Simulation summary

Crystal & Space group & System & Functional & Result \\
\hline
AsIn2P & #156 & ordered P3m1 structure with 33% unlike-atom pairs & r2SCAN+rVV10 & calculated bandgap energy 0.50 eV \\
antiperovskite CFe3Ga & - & - & MACE-MPA-0 (machine-learned potential) & volume per atom 10.8 Å³ per atom \\
Al6BiSb5 & #115 & - & DFT (PBE) & elastic stiffness coefficient c33 73.44 GPa; elastic stiffness coefficient c44 35.08 GPa; reciprocal of the direction-averaged inverse hole effective mass 0.134 m₀ \\
HfSnS2Se2 & Pm & +1% uniaxial strain along [001] & PBE+D3(BJ) & volume per atom 24.0 Å³ per atom \\